First-principles data

r2SCAN meta-GGA predicts that a neutral V vacancy in Nb4VSi3 [C2/c] (32-atom cell) has a mean radial displacement of the defect's first coordination shell (positive outward) of -0.058 Å and a largest displacement of a host atom of 0.085 Å. HISS predicts that V substituting for Ti in SrTiSn3 [P63/mmc] (1 in 6) has a DOS within ~0.4 eV of E<sub>F</sub> of 0.339 states/eV per atom.